Relaxed structures from a DFT study of Al on Si's site next to C on Si's site in SiC (F-43m)

They can include metastable forms and reference structures, such as a clean host or a free molecule. Learned potentials proposed many of the starting structures, and made any amorphous part.

A periodic cell (AlC129Si126, charge +1), relaxed in r2SCAN:
256
Lattice="-8.7134 8.7134 8.7134 8.7134 -8.7134 8.7134 8.7134 8.7134 -8.7134" pbc="T T T"
C 11.982 5.442 -5.443
Si 13.072 4.351 -4.351
Si 6.543 6.545 -4.372
Si 10.894 6.527 -4.354
Si 6.525 10.894 -4.354
C 7.624 3.278 -3.28
C 11.981 3.266 -3.262
C 9.801 5.447 -3.27
C 5.452 5.454 -3.279
C 7.627 7.627 -3.271
C 5.449 9.8 -3.269
C 3.273 11.975 -3.262
Si 8.712 2.184 -2.184
Si 13.069 2.176 -2.172
Si 6.54 4.365 -2.188
Si 10.891 4.354 -2.177
Si 4.361 6.54 -2.187
Si 8.714 6.536 -2.179
Si 2.182 8.715 -2.183
Si 6.536 8.715 -2.179
Si 4.354 10.891 -2.179
C 3.275 1.101 -1.083
C 7.622 1.092 -1.092
C 11.976 1.088 -1.089
C 14.192 3.231 -1.08
C 1.089 3.262 -1.085
C 5.449 3.273 -1.094
C 9.8 3.268 -1.09
C 3.268 5.447 -1.094
C 7.624 5.448 -1.091
C 11.989 5.434 -1.087
C 1.09 7.624 -1.091
C 5.446 7.625 -1.092
C 9.803 7.622 -1.089
C 3.266 9.801 -1.09
C 1.087 11.979 -1.086
C 5.43 11.993 -1.088
C 3.221 14.199 -1.077
Si 4.362 0.003 0.004
Si 8.71 0 0
Si 15.274 2.124 0.023
Si 2.209 2.208 -0.027
Si 6.539 2.183 -0.002
Si 10.887 2.178 0
Si 13.083 4.34 0.004
Si 0.001 4.358 0.003
Si 4.37 4.371 -0.014
Si 8.714 4.358 0
Si 2.178 6.538 -0.003
Si 6.538 6.54 -0.004
Si 10.895 6.53 0.002
Si -0.001 8.712 0.003
Si 4.355 8.715 -0.003
Si 2.175 10.891 -0.001
Si 4.335 13.086 0.004
Si 2.122 15.279 0.044
C 3.275 -1.084 1.102
C 7.622 -1.092 1.093
C 11.976 -1.089 1.089
C 5.448 1.092 1.092
C 9.8 1.087 1.088
C 14.147 1.087 1.088
C -1.087 3.261 1.089
C 3.286 3.286 1.107
C 7.624 3.269 1.089
C 11.98 3.265 1.088
C 1.088 5.445 1.091
C 5.448 5.449 1.091
C 9.802 5.445 1.088
C -1.094 7.623 1.094
C 3.264 7.624 1.086
C 7.623 7.626 1.088
C 1.089 9.801 1.092
C 5.441 9.806 1.086
C -1.091 11.965 1.103
C 3.264 11.981 1.091
C 1.084 14.146 1.095
C 1.253 1.245 1.246
Si 15.274 0.022 2.125
Si 0.019 15.277 2.126
Si 8.712 -2.184 2.184
Si 13.069 -2.173 2.176
Si 2.209 -0.027 2.209
Si 6.539 -0.002 2.183
Si 10.887 0 2.179
Si -0.029 2.204 2.205
Si 4.372 2.182 2.183
Si 8.713 2.177 2.178
Si 13.062 2.18 2.181
Si 2.18 4.372 2.182
Si 6.541 4.361 2.179
Si 10.892 4.358 2.18
Si -0.005 6.538 2.182
Si 4.354 6.541 2.173
Si 8.714 6.537 2.178
Si -2.187 8.712 2.187
Si 2.178 8.713 2.18
Si 6.532 8.719 2.173
Si -0.003 10.884 2.185
Si 4.356 10.892 2.179
Si 2.178 13.062 2.183
C 14.192 -1.081 3.231
C -1.084 14.194 3.231
C 7.624 -3.28 3.279
C 11.981 -3.262 3.267
C 1.089 -1.085 3.263
C 5.449 -1.094 3.273
C 9.8 -1.091 3.269
C -1.087 1.089 3.262
C 3.286 1.107 3.287
C 7.624 1.089 3.269
C 11.98 1.088 3.266
C 1.104 3.282 3.283
C 5.452 3.272 3.273
C 9.803 3.262 3.262
C 14.156 3.267 3.268
C -1.097 5.447 3.27
C 7.626 5.449 3.269
C 3.27 5.451 3.272
C 1.086 7.624 3.269
C 5.437 7.628 3.258
C -1.093 9.797 3.273
C 3.268 9.804 3.271
C -3.266 11.986 3.265
C 1.088 11.98 3.269
Si 13.083 0.004 4.341
Si 6.531 6.544 4.347
Si 8.696 8.718 4.34
Si 0.002 13.084 4.34
Si 13.072 -4.351 4.351
Si 6.54 -2.188 4.365
Si 10.891 -2.178 4.355
Si 0.001 0.002 4.358
Si 4.37 -0.015 4.372
Si 8.714 -0.001 4.359
Si 2.18 2.182 4.372
Si 6.541 2.179 4.361
Si 10.892 2.179 4.359
Si -0.018 4.368 4.369
Si 4.359 4.359 4.36
Si 8.724 4.359 4.359
Si 13.061 4.36 4.36
Si -2.192 6.539 4.364
Si 2.174 6.539 4.357
Si 10.884 6.528 4.359
Si -0.004 8.712 4.36
Si 4.357 8.712 4.358
Si -2.18 10.894 4.353
Si 2.177 10.891 4.361
Si 6.537 10.886 4.36
C 11.982 -5.444 5.443
C 9.801 -3.27 5.448
C 3.268 -1.095 5.448
C 7.624 -1.092 5.449
C 11.989 -1.088 5.434
C 1.088 1.09 5.446
C 5.448 1.09 5.45
C 9.802 1.088 5.446
C -1.097 3.27 5.447
C 7.626 3.269 5.449
C 1.089 5.447 5.447
C 5.449 5.448 5.449
C 9.851 5.413 5.414
C -1.094 7.623 5.448
C 3.263 7.625 5.446
C 7.579 7.68 5.395
C -3.27 9.804 5.446
C 1.086 9.803 5.446
C 5.452 -3.279 5.454
C 3.27 3.271 5.452
C -3.285 5.454 5.455
C 5.446 9.811 5.462
Si 6.543 -4.372 6.546
Si 10.894 -4.354 6.528
Si 4.361 -2.187 6.54
Si 8.714 -2.18 6.537
Si 2.178 -0.003 6.539
Si 6.538 -0.005 6.54
Si -0.005 2.181 6.538
Si 4.354 2.173 6.541
Si 8.714 2.177 6.537
Si 6.531 4.347 6.545
Si -2.192 4.364 6.539
Si 2.174 4.357 6.54
Si 10.884 4.359 6.529
Si -4.38 6.547 6.548
Si -0.008 6.537 6.538
Si 4.345 6.529 6.529
Al 8.666 6.513 6.514
Si -2.181 8.715 6.536
Si 2.173 8.714 6.535
Si 6.521 8.679 6.516
Si -4.349 10.9 6.525
C 7.627 -3.272 7.628
C 5.446 -1.092 7.626
C -1.094 1.093 7.624
C 3.264 1.086 7.625
C 7.623 1.088 7.627
C 1.086 3.268 7.624
C 5.437 3.257 7.628
C -1.094 5.448 7.624
C 3.263 5.445 7.626
C -3.273 7.628 7.629
C 1.086 7.623 7.624
C 5.433 7.618 7.619
C 7.579 5.394 7.68
C 7.732 9.634 7.738
C -7.748 7.855 7.855
C 8.494 8.487 8.487
Si 6.536 -2.18 8.715
Si -0.001 0.002 8.713
Si 4.355 -0.003 8.716
Si -2.187 2.186 8.713
Si 2.178 2.179 8.714
Si 6.532 2.172 8.72
Si 8.696 4.339 8.718
Si -0.004 4.359 8.713
Si 4.357 4.358 8.712
Si -2.181 6.536 8.716
Si 2.173 6.535 8.715
Si 6.521 6.516 8.68
Si 4.345 8.709 8.71
C 7.732 7.738 9.635
C 5.449 -3.27 9.801
C 3.266 -1.091 9.802
C 1.089 1.092 9.801
C 5.441 1.085 9.806
C -1.093 3.272 9.798
C 3.268 3.271 9.805
C -3.27 5.446 9.804
C 1.086 5.446 9.803
C 5.446 5.461 9.811
Si 6.525 -4.355 10.894
Si 4.354 -2.18 10.891
Si 2.175 -0.001 10.891
Si -0.003 2.184 10.884
Si 4.356 2.179 10.892
Si -2.18 4.352 10.894
Si 2.177 4.36 10.892
Si 6.537 4.36 10.886
Si -4.349 6.524 10.9
C 3.273 -3.262 11.976
C 1.087 -1.087 11.98
C 5.43 -1.088 11.994
C -1.091 1.103 11.966
C 3.264 1.091 11.982
C -3.266 3.265 11.986
C 1.088 3.269 11.98
Si 4.335 0.004 13.086
Si 2.178 2.182 13.063
Si 0.002 4.34 13.084
C 1.084 1.094 14.147
C 3.221 -1.077 14.2
C -1.084 3.231 14.194
Si 2.122 0.044 15.279
Si 0.019 2.126 15.278

A periodic cell (AlC129Si126, net moment 1 μB), relaxed in r2SCAN:
256
Lattice="-8.7134 8.7134 8.7134 8.7134 -8.7134 8.7134 8.7134 8.7134 -8.7134" pbc="T T T"
Si 8.701 6.541 -6.533
Si 6.535 8.7 -6.536
C 7.626 5.438 -5.437
C 5.437 7.622 -5.438
C 7.623 9.8 -5.447
Si 4.355 4.354 -4.356
Si 8.711 4.356 -4.354
Si 6.533 6.532 -4.355
Si 4.353 8.712 -4.353
Si 6.533 10.892 -4.357
C 7.623 3.263 -3.265
C 11.977 3.27 -3.27
C 5.442 5.442 -3.265
C 9.801 5.446 -3.266
C 3.263 7.624 -3.264
C 7.622 7.623 -3.266
C 5.444 9.803 -3.267
C 3.266 11.983 -3.267
Si 8.713 2.177 -2.178
Si 6.522 4.343 -2.18
Si 2.176 4.351 -2.177
Si 10.89 4.357 -2.178
Si 4.353 6.534 -2.177
Si 8.708 6.531 -2.179
Si 2.175 8.713 -2.175
Si 6.533 8.713 -2.178
Si 4.356 10.892 -2.176
Si 2.176 13.073 -2.177
C 11.978 1.091 -1.088
C 5.42 3.24 -1.095
C 1.088 3.262 -1.089
C 9.802 3.267 -1.088
C 14.152 3.272 -1.09
C 3.265 5.444 -1.09
C 7.615 5.438 -1.09
C 1.085 7.624 -1.086
C 5.444 7.624 -1.088
C 9.8 7.623 -1.09
C 3.267 9.804 -1.086
C 1.089 11.986 -1.09
Al -0.005 0.018 0.004
Si 8.712 0 0.001
Si 13.069 -0.001 0
Si 2.166 2.142 -0.026
Si 6.524 2.172 -0.007
Si 10.891 2.182 0.003
Si 15.247 2.174 -0.009
Si 0 4.349 -0.001
Si 4.353 4.349 -0.006
Si 8.709 4.354 -0.001
Si 2.176 6.533 0
Si 6.532 6.533 -0.001
Si -0.004 8.715 0.004
Si 4.359 8.713 0.004
Si 2.177 10.894 0
Si 0.006 13.089 -0.007
C 3.277 -1.085 1.097
C 7.624 -1.09 1.089
C 11.979 -1.09 1.091
C 1.15 1.123 1.134
C 5.421 1.084 1.064
C 9.802 1.09 1.09
C 14.159 1.087 1.089
C -1.089 3.261 1.088
C 3.273 3.25 1.063
C 7.617 3.263 1.085
C 11.98 3.275 1.097
C 1.087 5.442 1.088
C 5.443 5.443 1.084
C 9.8 5.446 1.089
C -1.097 7.624 1.096
C 3.265 7.624 1.088
C 7.624 7.624 1.089
C 1.087 9.805 1.088
C 5.452 9.803 1.097
C -1.085 11.993 1.084
C 3.267 11.985 1.089
C 1.094 14.196 1.061
C -1.123 16.288 1.123
Si 4.361 -2.177 2.183
Si 8.713 -2.18 2.181
Si 2.185 0.012 2.191
Si 6.523 -0.002 2.167
Si 10.891 -0.001 2.179
Si 0.008 2.173 2.179
Si 4.351 2.174 2.171
Si 8.708 2.178 2.175
Si 13.07 2.178 2.18
Si 2.177 4.343 2.166
Si -2.179 4.355 2.178
Si 6.53 4.355 2.174
Si 10.888 4.368 2.188
Si -0.002 6.533 2.179
Si 4.355 6.532 2.173
Si 8.712 6.535 2.177
Si -2.187 8.718 2.186
Si 2.175 8.714 2.175
Si 6.545 8.711 2.19
Si 0 10.899 2.174
Si 4.357 10.893 2.181
Si -2.179 13.074 2.179
Si 2.179 13.088 2.167
C 3.269 -3.265 3.268
C 7.629 -3.271 3.269
C 11.978 -3.271 3.271
C 1.09 -1.088 3.27
C 5.449 -1.09 3.27
C 9.801 -1.089 3.269
C 3.281 1.089 3.283
C 7.616 1.09 3.261
C 11.979 1.09 3.269
C -3.271 3.271 3.271
C 1.09 3.272 3.274
C 5.444 3.265 3.263
C 9.8 3.269 3.267
C -1.095 5.448 3.27
C 3.267 5.439 3.259
C 7.62 5.446 3.264
C -3.289 7.629 3.288
C 1.088 7.623 3.265
C 5.442 7.623 3.264
C -1.089 9.806 3.266
C 3.261 9.804 3.261
C -3.268 11.981 3.267
C 1.088 11.992 3.258
Si 4.348 8.714 4.35
Si 4.358 -4.358 4.357
Si 2.177 -2.176 4.358
Si 6.539 -2.181 4.358
Si 10.89 -2.18 4.359
Si -0.001 -0.001 4.357
Si 4.363 0.001 4.364
Si 8.709 0 4.354
Si 2.181 2.179 4.36
Si 6.532 2.179 4.356
Si 10.889 2.179 4.357
Si -4.362 4.366 4.362
Si -0.003 4.36 4.359
Si 4.356 4.355 4.354
Si 8.706 4.357 4.352
Si -2.185 6.541 4.36
Si 2.177 6.531 4.352
Si 6.53 6.536 4.352
Si -4.383 8.733 4.382
Si 0 8.715 4.354
Si -2.178 10.894 4.356
Si 2.176 10.897 4.35
C 5.453 -3.275 5.446
C 9.803 -3.27 5.448
C 3.271 -1.091 5.449
C 7.625 -1.09 5.447
C 1.087 1.091 5.448
C 9.799 1.09 5.445
C -1.098 3.275 5.447
C 3.269 3.27 5.449
C 7.624 3.271 5.446
C 1.088 5.447 5.447
C 5.445 5.449 5.444
C 9.806 5.444 5.437
C -3.29 5.469 5.449
C -1.089 7.625 5.445
C 3.264 7.622 5.442
C 7.616 7.628 5.436
C -3.265 9.803 5.443
C 1.089 9.805 5.443
C 5.43 9.802 5.431
C -5.446 11.98 5.445
C 5.451 1.09 5.452
C -5.541 7.732 5.541
Si 6.547 -4.37 6.535
Si 4.361 -2.182 6.536
Si 8.713 -2.181 6.537
Si 2.179 0 6.535
Si 6.538 0 6.538
Si -0.004 2.182 6.535
Si 4.362 2.184 6.536
Si 8.712 2.181 6.535
Si -2.188 4.368 6.538
Si 2.178 4.357 6.536
Si 6.546 4.375 6.533
Si 0 6.536 6.536
Si 4.355 6.537 6.536
Si -4.385 6.572 6.546
Si 8.735 6.581 6.506
C -6.531 8.715 6.53
Si -2.179 8.714 6.534
Si 2.178 8.714 6.534
Si 6.522 8.725 6.528
Si -4.393 10.855 6.519
Si 4.353 10.892 6.532
C -7.41 7.702 7.41
C -5.558 9.682 7.502
C 3.266 -3.267 7.625
C 7.624 -3.271 7.626
C 5.447 -1.09 7.625
C -1.091 1.09 7.624
C 3.27 1.092 7.624
C 7.625 1.091 7.626
C -3.268 3.269 7.626
C 1.088 3.267 7.624
C 5.455 3.279 7.624
C -5.437 5.444 7.62
C -1.09 5.446 7.626
C 3.265 5.445 7.625
C 7.652 5.483 7.619
C -3.265 7.623 7.624
C 1.089 7.623 7.626
C 5.442 7.625 7.622
C -1.09 9.8 7.624
C 7.579 9.837 7.563
Si 4.354 -4.353 8.716
Si 2.177 -2.178 8.713
Si 6.534 -2.18 8.715
Si -0.001 0 8.714
Si 4.358 0.001 8.713
Si -2.176 2.178 8.718
Si 2.177 2.177 8.713
Si 6.539 2.185 8.713
Si -4.353 4.357 8.721
Si 0 4.354 8.717
Si 4.353 4.356 8.715
Si -2.178 6.535 8.715
Si 2.178 6.531 8.718
Si 6.532 6.541 8.725
Si -6.507 6.58 8.691
Si -4.391 8.7 8.677
C 5.443 -3.266 9.808
C 3.267 -1.088 9.802
C 1.089 1.087 9.803
C 5.447 1.093 9.802
C -1.085 3.263 9.809
C 3.264 3.263 9.803
C -3.265 5.446 9.806
C 1.089 5.438 9.811
C 5.436 5.438 9.8
Si 4.353 -2.172 10.898
Si 2.179 0.001 10.891
Si 0.006 2.172 10.902
Si 4.357 2.18 10.891
Si 2.179 4.343 10.904
Si -2.175 4.355 10.896
Si 4.354 6.532 10.893
C 3.264 -3.244 12.002
C 1.088 -1.09 11.978
C -1.065 1.084 12.005
C 3.27 1.09 11.977
C 1.094 3.24 12.006
C -3.264 3.265 11.983
Si 2.166 -2.141 13.098
Si 0.035 -0.013 13.103
Si 2.194 2.141 13.105
Si -2.172 2.174 13.075
Si 0.006 4.349 13.073
C -1.063 3.25 14.153
C 1.211 0.968 14.271
Si 0.025 2.142 15.26

A periodic cell (AlC129Si126, charge -1), relaxed in r2SCAN:
256
Lattice="-8.7134 8.7134 8.7134 8.7134 -8.7134 8.7134 8.7134 8.7134 -8.7134" pbc="T T T"
C 7.746 7.745 -7.738
Si 6.576 8.725 -6.575
C 7.628 5.472 -5.471
C 5.472 7.63 -5.471
Si 4.357 4.359 -4.358
Si 8.714 4.369 -4.37
Si 13.07 4.355 -4.354
Si 6.541 6.541 -4.368
Si 4.37 8.715 -4.37
C 3.268 3.27 -3.268
C 7.623 3.276 -3.275
C 11.983 3.267 -3.262
C 9.802 5.447 -3.267
C 5.449 5.451 -3.273
C 3.275 7.625 -3.275
C 7.625 7.625 -3.267
C 5.449 9.801 -3.267
C 3.274 11.974 -3.264
Si 4.355 2.182 -2.175
Si 8.712 2.182 -2.181
Si 13.077 2.175 -2.173
Si 2.177 4.354 -2.177
Si 6.535 4.361 -2.18
Si 10.892 4.355 -2.178
Si 4.358 6.536 -2.181
Si 8.713 6.535 -2.178
Si 6.535 8.713 -2.178
Si 4.355 10.892 -2.18
C 3.276 1.103 -1.088
C 7.623 1.091 -1.091
C 11.982 1.087 -1.088
C 1.09 3.27 -1.088
C 5.447 3.271 -1.09
C 9.802 3.267 -1.089
C 3.266 5.446 -1.09
C 7.624 5.447 -1.088
C 5.445 7.624 -1.088
C 9.802 7.622 -1.088
C 3.266 9.803 -1.089
C 1.087 11.981 -1.088
C 3.232 14.19 -1.083
C 0.023 0.012 0.012
Si 4.351 0.003 0.004
Si 2.144 2.145 -0.01
Si 6.534 2.18 0.001
Si 10.893 2.176 0
Si 4.345 4.346 -0.001
Si 0 4.354 0.001
Si 8.713 4.357 0.003
Si 2.175 6.536 -0.001
Si 6.531 6.532 0.003
Si 10.894 6.531 0.003
Si -0.002 8.716 0.001
Si 4.354 8.715 0
Si 8.711 8.714 0.003
Si 2.173 10.897 -0.002
Si 4.334 13.089 0
C 0.973 0.989 0.989
C 3.276 -1.088 1.103
C 7.623 -1.091 1.091
C 11.982 -1.088 1.088
C 5.446 1.09 1.091
C 9.801 1.086 1.086
C 14.16 1.089 1.09
C 3.243 3.246 1.087
C -1.091 3.27 1.092
C 7.623 3.267 1.089
C 11.983 3.265 1.088
C 1.086 5.446 1.089
C 5.436 5.438 1.089
C 9.802 5.445 1.09
C -1.093 7.625 1.093
C 3.262 7.624 1.086
C 7.621 7.623 1.089
C 1.089 9.802 1.093
C 5.442 9.806 1.087
C -1.089 11.968 1.102
C 3.264 11.983 1.091
C 1.087 14.159 1.091
Si 2.144 -0.01 2.145
Si -0.013 2.148 2.148
Si 0.014 15.286 2.138
Si 4.355 -2.176 2.182
Si 8.712 -2.182 2.182
Si 13.077 -2.174 2.175
Si 6.534 0 2.181
Si 10.893 -0.001 2.176
Si 4.348 2.175 2.175
Si 8.714 2.178 2.178
Si 13.073 2.176 2.177
Si 2.172 4.349 2.175
Si -2.179 4.355 2.178
Si 6.534 4.357 2.183
Si 10.893 4.356 2.181
Si -0.002 6.536 2.18
Si 4.35 6.535 2.176
Si 8.712 6.535 2.185
Si -2.186 8.713 2.186
Si 2.18 8.714 2.182
Si 6.531 8.716 2.179
Si -0.003 10.889 2.183
Si 4.356 10.895 2.18
Si 2.173 13.075 2.175
C 3.243 1.087 3.247
C 1.082 3.247 3.248
C 3.267 -3.269 3.271
C 7.623 -3.275 3.276
C 11.983 -3.262 3.268
C 1.09 -1.089 3.27
C 5.447 -1.091 3.272
C 9.802 -1.089 3.268
C -1.091 1.091 3.27
C 7.623 1.089 3.268
C 11.983 1.088 3.265
C -3.268 3.268 3.268
C 5.44 3.264 3.265
C 9.802 3.26 3.261
C -1.093 5.446 3.269
C 3.262 5.441 3.264
C 7.621 5.445 3.268
C -3.279 7.625 3.278
C 1.089 7.624 3.27
C 5.433 7.623 3.256
C -1.091 9.798 3.274
C 3.272 9.804 3.275
C -3.266 11.985 3.267
C 1.089 11.982 3.269
Si 4.345 -0.001 4.347
Si 2.172 2.175 4.35
Si -0.004 4.347 4.348
Si 8.714 -4.37 4.37
Si 2.177 -2.178 4.355
Si 6.535 -2.181 4.361
Si 10.892 -2.178 4.356
Si -0.001 0 4.354
Si 8.713 0.002 4.357
Si -2.179 2.178 4.356
Si 6.534 2.182 4.358
Si 10.893 2.181 4.357
Si 4.358 4.358 4.358
Si 8.725 4.366 4.366
Si 13.065 4.357 4.358
Si -2.186 6.535 4.362
Si 2.18 6.533 4.356
Si 10.881 6.523 4.367
Si 6.536 6.55 4.359
Si -0.002 8.712 4.36
Si 4.37 8.713 4.368
Si 8.696 8.712 4.359
Si -2.182 10.893 4.356
Si 2.179 10.894 4.359
Si 6.538 10.885 4.365
C 9.802 -3.268 5.448
C 3.266 -1.091 5.446
C 7.624 -1.089 5.447
C 1.086 1.089 5.447
C 5.436 1.088 5.439
C 9.802 1.089 5.445
C -1.093 3.269 5.447
C 3.262 3.264 5.441
C 7.621 3.267 5.446
C 1.088 5.439 5.44
C 5.446 5.444 5.445
C 9.843 5.413 5.414
C -1.092 7.623 5.448
C 3.269 7.623 5.447
C 7.576 7.672 5.393
C -3.271 9.804 5.448
C 1.089 9.803 5.447
C 7.628 -5.471 5.472
C 5.449 -3.274 5.451
C -3.278 5.451 5.451
C 5.461 9.808 5.473
Si 6.541 -4.368 6.542
Si 4.358 -2.181 6.536
Si 8.713 -2.178 6.536
Si 2.175 -0.002 6.536
Si 6.531 0.002 6.533
Si 10.894 0.002 6.531
Si -0.002 2.18 6.536
Si 4.35 2.176 6.535
Si 8.711 2.184 6.535
Si -2.186 4.361 6.536
Si 2.18 4.356 6.534
Si 10.881 4.366 6.524
Si -4.378 6.543 6.543
Si -0.002 6.532 6.532
Si 4.366 6.535 6.535
Si -2.183 8.713 6.537
Si 2.181 8.712 6.535
Si 6.536 4.358 6.551
Al 8.708 6.57 6.571
Si -6.585 8.728 6.596
Si 6.579 8.695 6.557
C 5.472 -5.471 7.631
C 3.274 -3.275 7.626
C 7.625 -3.268 7.625
C 5.445 -1.089 7.624
C 9.802 -1.088 7.622
C -1.093 1.092 7.626
C 3.262 1.086 7.625
C 7.621 1.089 7.624
C -3.279 3.278 7.625
C 1.089 3.269 7.625
C 5.433 3.256 7.624
C -1.092 5.447 7.624
C 3.269 5.446 7.624
C -3.272 7.626 7.627
C 1.088 7.621 7.622
C 5.449 7.623 7.624
C 7.746 -7.739 7.745
C 7.576 5.392 7.672
C -7.71 7.799 7.8
Si 6.576 -6.576 8.726
Si 4.37 -4.37 8.716
Si 6.535 -2.179 8.713
Si 4.354 -0.001 8.715
Si -2.186 2.186 8.713
Si 2.18 2.181 8.715
Si 6.531 2.179 8.716
Si -0.002 4.359 8.712
Si 4.37 4.367 8.714
Si 8.696 4.359 8.713
Si -2.183 6.536 8.714
Si 2.18 6.535 8.713
Si -6.585 6.595 8.728
Si 6.578 6.556 8.696
Si -0.001 8.711 8.712
Si 4.365 8.71 8.71
C 5.449 -3.268 9.801
C 3.266 -1.09 9.803
C 1.089 1.092 9.802
C 5.442 1.087 9.806
C -1.091 3.273 9.799
C 3.272 3.274 9.805
C -3.271 5.447 9.805
C 1.089 5.447 9.803
C 5.461 5.472 9.809
Si 4.355 -2.181 10.892
Si 2.173 -0.003 10.897
Si -0.003 2.183 10.889
Si 4.356 2.179 10.895
Si -2.182 4.356 10.893
Si 2.179 4.359 10.894
Si 6.538 4.365 10.886
C 3.274 -3.264 11.975
C 1.087 -1.088 11.982
C -1.089 1.101 11.969
C 3.264 1.09 11.984
C -3.266 3.266 11.986
C 1.089 3.268 11.982
Si 4.334 -0.001 13.089
Si 2.173 2.175 13.076
C 3.232 -1.084 14.19
C 1.087 1.091 14.16
Si 0.014 2.138 15.286
